r²SCAN run on Sr₂RhIr₂ [Immm] finished: (Vxx − Vyy)/Vzz at the Rh site = 0.38
r²SCAN run on SrLaAu₄ [Immm] finished: (Vxx − Vyy)/Vzz at the La site = 0.18
r²SCAN run on CsRbRe₂O₈ [R3̄m] finished: (Vxx − Vyy)/Vzz at the Cs site = 0.00
r²SCAN run on RhPt₃Al [Cmcm] finished: (Vxx − Vyy)/Vzz at the Rh site = 0.03